First-principles data

compound & symmetry & system & method & result \\
\hline
TmVO4 & I41/amd & (110) surface, 5.0 Å film & DFT-r2SCAN & largest spin moment on one atom 1.934 μB \\
HgSSe2Zn2 & Cm & - & PET-MAD-S 1.6 (machine-learned potential) & bulk modulus 59 GPa \\
Nb2Se3Ta & R32 & - & DFT-PBEsol & volume 17 Å³/atom \\
Al2Co3Ga2 & R-3m & - & DFT-HSE06 & density of states within about 0.2 eV of the Fermi level 0.498 states/eV per atom \\